When WVRe2Te8 in Imm2, orthorhombic is calculated with rev-vdW-DF2, the average volume per atom is 25.2 A^3/atom.